Simulation summary

magnesium selenide [#136] by r2SCAN+rVV10 (remark: elastically unstable) -> elastic stiffness C11 37.0 GPa, elastic stiffness C12 49.1 GPa, elastic stiffness C13 41.1 GPa, elastic stiffness C33 83.7 GPa, elastic stiffness C44 14.4 GPa, elastic stiffness C66 18.2 GPa
SrMgAu5 [#119] by DFT-r2SCAN -> elastic stiffness C11 126 GPa, elastic stiffness C12 90.1 GPa, elastic stiffness C13 62.8 GPa, elastic stiffness C33 165 GPa, elastic stiffness C44 20.0 GPa, elastic stiffness C66 21.1 GPa
LaMnSbO [#129] by DFT-r2SCAN -> elastic stiffness C11 132 GPa, elastic stiffness C12 39.2 GPa, elastic stiffness C13 43.5 GPa, elastic stiffness C33 81.4 GPa, elastic stiffness C44 34.5 GPa, elastic stiffness C66 46.0 GPa
Ba6PtP2 [#12] by r2SCAN+rVV10 -> elastic stiffness C44 5.8 GPa, elastic stiffness C55 10.7 GPa, elastic stiffness C66 6.3 GPa, elastic stiffness C15 1.4 GPa, elastic stiffness C25 2.8 GPa, elastic stiffness C35 4.6 GPa
CoRhIrPt [#99] by DFT-r2SCAN -> elastic stiffness C11 527 GPa, elastic stiffness C12 116 GPa, elastic stiffness C13 196 GPa, elastic stiffness C33 370 GPa, elastic stiffness C44 162 GPa, elastic stiffness C66 97.9 GPa
NbRuSi [#46] by DFT-r2SCAN -> elastic stiffness C44 100 GPa, elastic stiffness C55 130 GPa, elastic stiffness C66 132 GPa
TaMoRuPt [#47] by DFT-r2SCAN -> elastic stiffness C11 466 GPa, elastic stiffness C12 209 GPa, elastic stiffness C13 197 GPa, elastic stiffness C22 381 GPa, elastic stiffness C23 260 GPa, elastic stiffness C33 378 GPa
LaScNi2Ge2 [#164] by DFT-r2SCAN -> elastic stiffness C11 224 GPa, elastic stiffness C12 77.2 GPa, elastic stiffness C13 57.1 GPa, elastic stiffness C33 173 GPa, elastic stiffness C44 55.6 GPa, elastic stiffness C14 14.3 GPa
ZrNbMo [#107] by DFT-r2SCAN -> elastic stiffness C11 258 GPa, elastic stiffness C12 111 GPa, elastic stiffness C13 97.5 GPa, elastic stiffness C33 254 GPa, elastic stiffness C44 -1.1 GPa, elastic stiffness C66 0.8 GPa
cadmium monosulfide [#87] by r2SCAN+rVV10 (remark: elastically unstable) -> elastic stiffness C11 66.0 GPa, elastic stiffness C12 51.8 GPa, elastic stiffness C13 32.8 GPa, elastic stiffness C33 53.7 GPa, elastic stiffness C44 8.5 GPa, elastic stiffness C66 0.7 GPa
Pt2GaSn [#11] by DFT-r2SCAN -> elastic stiffness C44 61.8 GPa, elastic stiffness C55 32.6 GPa, elastic stiffness C66 71.2 GPa, elastic stiffness C15 -20.3 GPa, elastic stiffness C25 -14.2 GPa, elastic stiffness C35 -13.0 GPa
C4H8N2O2S [#2] by r2SCAN+rVV10 -> elastic stiffness C44 4.3 GPa, elastic stiffness C55 4.1 GPa, elastic stiffness C66 11.9 GPa, elastic stiffness C14 -1.9 GPa, elastic stiffness C15 1.5 GPa, elastic stiffness C16 4.8 GPa
Ta2WSeS5 [Cm] by r2SCAN+rVV10 -> elastic stiffness C46 3.4 GPa
LaNi4Zn [#65] by DFT-r2SCAN -> elastic stiffness C44 39.2 GPa, elastic stiffness C55 84.9 GPa, elastic stiffness C66 40.4 GPa
YMgIn [#194] by DFT-r2SCAN -> elastic stiffness C11 122 GPa, elastic stiffness C12 29.4 GPa, elastic stiffness C13 33.6 GPa, elastic stiffness C33 86.0 GPa, elastic stiffness C44 50.4 GPa
VW4Si10 [#139] by DFT-r2SCAN -> elastic stiffness C11 402 GPa, elastic stiffness C12 140 GPa, elastic stiffness C13 98.0 GPa, elastic stiffness C33 553 GPa, elastic stiffness C44 221 GPa, elastic stiffness C66 213 GPa
HfRhGe [#189] by DFT-r2SCAN -> elastic stiffness C11 297 GPa, elastic stiffness C12 126 GPa, elastic stiffness C13 153 GPa, elastic stiffness C33 272 GPa, elastic stiffness C44 92.7 GPa
Sc2Cr4Si3C3 [C2/c] by DFT-r2SCAN -> elastic stiffness C46 0.2 GPa
C2H6MnO6 [#14] by r2SCAN+U+rVV10 -> elastic stiffness C11 47.6 GPa, elastic stiffness C12 19.2 GPa, elastic stiffness C13 22.3 GPa, elastic stiffness C22 29.5 GPa, elastic stiffness C23 17.8 GPa, elastic stiffness C33 36.6 GPa
C12H12N2O4 [#2] by r2SCAN+rVV10 -> elastic stiffness C44 12.5 GPa, elastic stiffness C55 11.6 GPa, elastic stiffness C66 6.7 GPa, elastic stiffness C14 0.4 GPa, elastic stiffness C15 0.8 GPa, elastic stiffness C16 1.2 GPa
Y5Sc4Pt4 [#87] by DFT-r2SCAN -> elastic stiffness C11 106 GPa, elastic stiffness C12 65.2 GPa, elastic stiffness C13 75.8 GPa, elastic stiffness C33 115 GPa, elastic stiffness C44 23.5 GPa, elastic stiffness C66 23.7 GPa
EuAg4Sb2 [R-3m] by DFT-r2SCAN -> elastic stiffness C11 118 GPa, elastic stiffness C12 49.8 GPa, elastic stiffness C13 32.7 GPa, elastic stiffness C33 82.9 GPa, elastic stiffness C44 12.1 GPa, elastic stiffness C14 16.8 GPa
SrMo(PO4)2 [#2] by r2SCAN+U -> elastic stiffness C24 -26.9 GPa, elastic stiffness C25 8.2 GPa, elastic stiffness C26 4.4 GPa, elastic stiffness C34 -18.3 GPa, elastic stiffness C35 28.5 GPa, elastic stiffness C36 -3.4 GPa
NaGeNbO5 [#14] by DFT-r2SCAN -> elastic stiffness C46 14.3 GPa